CO/GaAs(100)-(2×2), As dimers with one H apiece, 0.78 intact molecules per nm² by r2SCAN+rVV10 -> Bader charge on the adsorbate (net, positive for electron loss) -0.03 e, vacuum level shift upon adsorption 0.00 eV
CH₃O/Ru(0001) precovered with p-cymene at a density of 0.6 nm⁻², 1.59 nm² cell, cymene: p-cymene by rev-vdW-DF2 -> Bader charge on the adsorbate (net) -0.49 e, ΔΦ_ads -0.27 eV, wavenumber of the stiffest harmonic adsorbate mode 3006 1/cm
Mo(acac)3 adsorbed on Mo(110) precovered with 9.1 H per nm², 1.75 nm² cell, acac: acetylacetonate by rev-vdW-DF2 -> Bader charge on the adsorbate (net) -2.25 e, ΔΦ_ads -1.28 eV, wavenumber of the stiffest harmonic adsorbate mode 3110 1/cm
adsorbed AlCl₃ on RhAl(110) (mixed Al/Rh termination, F precoverage 11.9 nm⁻²), A = 1.01 nm² by rev-vdW-DF2 (remark: the surface itself rearranges; the layer rearranges into a lower form than its reference; an adsorbed state may be short-lived; it may split as it lands; may include a further rebuilding of the surface) -> Bader charge on the adsorbate (net) 0.29 e, ΔΦ_ads -0.10 eV, wavenumber of the stiffest harmonic adsorbate mode 550 1/cm
hydrogen atom adsorbed on Al/Co-terminated CoAl (110) at an AlCl precoverage of 5.5 per nm², A = 0.91 nm² by rev-vdW-DF2 -> Bader charge on the adsorbate (net) -0.41 e, ΔΦ_ads -0.06 eV, wavenumber of the stiffest harmonic adsorbate mode 1145 1/cm
adsorbed Al(CH₃CH(CH₂)CH₃)F on Ni₂Al₃(10-11) with Al termination by rev-vdW-DF2 -> Bader charge on the adsorbate (net) -0.52 e, work function shift on adsorption at 1 adsorbate per 1.21 nm² 0.02 eV, wavenumber of the stiffest harmonic adsorbate mode 3000 1/cm
ZnEt₂ on the pristine GaP(110) surface, 0.80 intact molecules per nm² by r2SCAN+rVV10 (remark: at best metastable, as a reacted form is lower in r2SCAN+rVV10) -> Bader charge on the adsorbate (net, positive for electron loss) 0.01 e, vacuum level shift upon adsorption -0.52 eV
TaF₅ adsorbate on the aluminum-terminated (110) face of Al₃Ta already covered by 17.2 additional aluminum atoms per square nanometer, A = 1.4 nm² by rev-vdW-DF2 -> Bader charge on the adsorbate (net) -1.67 e, ΔΦ_ads 0.61 eV, wavenumber of the stiffest harmonic adsorbate mode 618 1/cm
atomic C adsorbed on Si-terminated TaSi2(10-12) precovered with 15.7 Si per nm², 1.53 nm² cell by rev-vdW-DF2 (remark: the surface itself rearranges; the layer rearranges into a lower form than its reference; an adsorbed state may be short-lived; the layer has a lower arrangement that the search missed; the layer is metastable) -> Bader charge on the adsorbate (net) -2.37 e, ΔΦ_ads 0.07 eV, wavenumber of the stiffest harmonic adsorbate mode 747 1/cm
ZrCp(NMe2)3 adsorbed on fluorinated anatase TiO2(101), with 5.2 terminal F and 5.2 bridging F per nm², 0.86 intact molecules per nm² by r2SCAN+rVV10 (remark: the gap nearly closes, so it's sensitive to the cell and method) -> Bader charge on the adsorbate (net, positive for electron loss) 0.96 e, vacuum level shift upon adsorption -2.59 eV, absolute value of the Hirshfeld magnetic moment on the adsorbate 0.97 Bohr magnetons
CH₄/TiC(100) adsorption system with a bare substrate, 0.82 intact molecules per nm² by r2SCAN+rVV10 -> Bader charge on the adsorbate (net, positive for electron loss) -0.03 e, change in work function on adsorption (ΔΦ) -0.10 eV
Hf(NEtMe)4 adsorbed on Si(100)-(2×1), with one F on each dimer atom, 0.42 intact molecules per nm² by r2SCAN+rVV10 (remark: partly dissociated, with a bond stretched by over 18%; at best metastable, as a reacted form is lower in r2SCAN+rVV10) -> Bader charge on the adsorbate (net, positive for electron loss) 0.16 e, vacuum level shift upon adsorption -0.91 eV